Calculated properties

Q: What does DFT (r2SCAN) give for orthorhombic CoRh₂Pt₆ in Fmmm, orthorhombic?
A: The plasma frequency ωp is 6.12 eV, the RMS Fermi velocity is 4.51 ×10⁵ m/s, the figure of merit ρ0λ is 6.87 ×10⁻¹⁶ Ω m², the ωp,min is 5.78 eV, the largest principal plasma frequency is 6.34 eV and the resistivity–mean free path product along the best axis is 6.51 ×10⁻¹⁶ Ω m².

Task: estimate the DFT (r2SCAN) result for La2Pd3CuAs4 in P-4m2.
Answer: wavelength at the reflectance minimum 700 nm and dip reflectance 41 %

Task: estimate the hybrid DFT (HSE06) result for tetragonal Ba₈Bi₅F in I4̄, tetragonal.
Answer: computed minimum vertical gap between the valence and conduction bands 0.87 eV, computed band gap including spin-orbit coupling 0.42 eV and computed smallest same-k valence-to-conduction gap with SOC 0.42 eV

Task: estimate the r2SCAN+rVV10 result for monoclinic Tl₃Sc₂InTe₆ in C2/m, monoclinic.
Answer: DOS(EF) 0.16 per eV per atom